Computed values

MgPtTeO6 (No. 102) | r²SCAN shifted to the HSE06 gap | ordinary refractive index at 589 nm: 2.23 | refractive index along the c axis at 589 nm: 2.46
La4As2O4S5 (P1) | r²SCAN shifted to the HSE06 gap | refractive index for 589 nm light polarised at an angle of 44° to the a-axis: 2.47 | principal index of refraction at λ = 589 nm with vibration direction 55° from c: 2.56 | principal index of refraction at λ = 589 nm with vibration direction 43° from c: 2.68
TlAc2CoO6 (No. 99) | r²SCAN+U shifted to the HSE06 gap | ordinary refractive index at 589 nm: 2.33 | refractive index along the c axis at 589 nm: 2.31
Li4IBr2Cl (Pmn21) | r²SCAN+rVV10 shifted to the HSE06 gap | refractive index n along [100] at λ = 589 nm: 1.73 | refractive index at 589 nm for light polarized along b: 1.73 | refractive index along the c axis at 589 nm: 1.74
Pb4SeBr6 (No. 44) | r²SCAN shifted to the HSE06 gap + SOC | refractive index n along [100] at λ = 589 nm: 2.93 | refractive index at 589 nm for light polarized along b: 2.84 | refractive index along the c axis at 589 nm: 2.88
C12H14N2O2S (P21) | r²SCAN+rVV10 shifted to the HSE06 gap | refractive index at 589 nm for light polarized along b: 1.76 | principal index of refraction at λ = 589 nm with vibration direction 8° from c: 1.78 | index of refraction at 589 nm approximately perpendicular to the bc-plane: 1.87
Cs2GaSb2 (No. 62) | r²SCAN+rVV10 shifted to the HSE06 gap | refractive index n along [100] at λ = 589 nm: 3.10 | refractive index at 589 nm for light polarized along b: 2.59 | refractive index along the c axis at 589 nm: 3.53
C6H15N3OP2 (No. 147) | r²SCAN+rVV10 shifted to the HSE06 gap | ordinary refractive index at 589 nm: 1.69 | refractive index along the c axis at 589 nm: 1.72
C16H14CoN8 (No. 14) | r²SCAN+rVV10 shifted to the HSE06 gap | refractive index for 589 nm light polarised at an angle of 15° to the a-axis: 1.67 | refractive index at 589 nm for light polarized along b: 1.68 | principal index of refraction at λ = 589 nm with vibration direction 26° from c: 1.76
C6H14CuN4O12 (No. 2) | r²SCAN+rVV10 shifted to the HSE06 gap | real part of the refractive index at 589 nm with the electric field 29° off the b axis: 1.44 | refractive index for 589 nm light polarised at an angle of 34° to the a-axis: 1.60 | principal index of refraction at λ = 589 nm with vibration direction 40° from c: 1.76
MnZrF6·5H2O (No. 5) | r²SCAN+U+rVV10 shifted to the HSE06 gap | refractive index at 589 nm for light polarized along b: 1.49 | n (λ = 589 nm, E nearly ⊥ ab): 1.50 | refractive index for 589 nm light polarised at an angle of 3° to the a-axis: 1.52
LiLaBe2H8 (No. 147) | r²SCAN shifted to the HSE06 gap | ordinary refractive index at 589 nm: 2.02 | refractive index along the c axis at 589 nm: 2.01
SrAuScS3 (No. 62) | r²SCAN shifted to the HSE06 gap | refractive index n along [100] at λ = 589 nm: 2.95 | refractive index at 589 nm for light polarized along b: 2.96 | refractive index along the c axis at 589 nm: 2.99
Pb2FePaO8 (No. 65) | r²SCAN shifted to the HSE06 gap | refractive index n along [100] at λ = 589 nm: 2.32 | refractive index at 589 nm for light polarized along b: 2.53 | refractive index along the c axis at 589 nm: 2.47
CuPuCl6 (No. 12) | r²SCAN+rVV10 shifted to the HSE06 gap | refractive index at 589 nm for light polarized along b: 1.95 | principal index of refraction at λ = 589 nm with vibration direction 53° from c: 2.08 | refractive index for 589 nm light polarised at an angle of 33° to the a-axis: 2.20
C4H16I4N2O2Pb (P21/c) | r²SCAN shifted to the HSE06 gap + SOC | n(589 nm) for E ⊥ bc: 2.28 | refractive index along the c axis at 589 nm: 2.47 | refractive index at 589 nm for light polarized along b: 2.49
TlH2AsO4 (thallium dihydrogen arsenate) (No. 43) | r²SCAN shifted to the HSE06 gap | refractive index n along [100] at λ = 589 nm: 1.79 | refractive index at 589 nm for light polarized along b: 1.83 | refractive index along the c axis at 589 nm: 1.79
Sr4Sn2Se9 (No. 55) | r²SCAN+rVV10 shifted to the HSE06 gap | refractive index n along [100] at λ = 589 nm: 3.50 | refractive index at 589 nm for light polarized along b: 3.09 | refractive index along the c axis at 589 nm: 2.86
K2P2S6 (No. 71) | r²SCAN+rVV10 shifted to the HSE06 gap | refractive index n along [100] at λ = 589 nm: 2.30 | refractive index at 589 nm for light polarized along b: 2.04 | refractive index along the c axis at 589 nm: 2.27
Pb2(PO4)I (P21/c) | r²SCAN shifted to the HSE06 gap | principal index of refraction at λ = 589 nm with vibration direction 30° from c: 2.10 | refractive index at 589 nm for light polarized along b: 2.23 | refractive index for 589 nm light polarised at an angle of 51° to the a-axis: 2.23
K3SbO4 (No. 13) | r²SCAN shifted to the HSE06 gap | refractive index n along [100] at λ = 589 nm: 1.75 | refractive index at 589 nm for light polarized along b: 1.76 | refractive index n for 589 nm light polarised normal to (001): 1.78
LiPbBrF2 (No. 63) | r²SCAN shifted to the HSE06 gap | refractive index n along [100] at λ = 589 nm: 2.00 | refractive index at 589 nm for light polarized along b: 1.89 | refractive index along the c axis at 589 nm: 1.98
C2H6ClCuSe (P21/c) | r²SCAN+rVV10 shifted to the HSE06 gap | refractive index for 589 nm light polarised at an angle of 4° to the a-axis: 1.86 | n (λ = 589 nm, E nearly ⊥ ab): 1.87 | refractive index at 589 nm for light polarized along b: 1.87
Lu2Ge2O7 (lutetium pyrogermanate) (No. 2) | r²SCAN shifted to the HSE06 gap | refractive index for 589 nm light polarised at an angle of 34° to the a-axis: 1.86 | principal index of refraction at λ = 589 nm with vibration direction 37° from c: 1.89 | real part of the refractive index at 589 nm with the electric field 45° off the b axis: 1.92